cubic InTi3N in Pm-3m, cubic, uniaxial strain ε = +1.5% along [110] by SevenNet-0+D3(BJ) (machine-learned potential) -> E_strain 1.523 meV per atom, stress along the uniaxial loading direction (positive for tension) 2.260 GPa
rhombohedral Zr3Ge3N8 in R-3m, rhombohedral by MS2 -> calculated E_gap 0.00 eV
monoclinic Ba4P2FCl in C2/m, monoclinic, +0.5% equibiaxial strain in (010) by PBE+D4 -> calculated minimum vertical band gap 1.386 eV
monoclinic GeSiN2O in Cm, monoclinic, -0.5% equibiaxial strain in (001) by DFT (PBE) -> first-shell N bond distance (max.) 1.858 Å, strain perpendicular to the (001) plane 0.295 %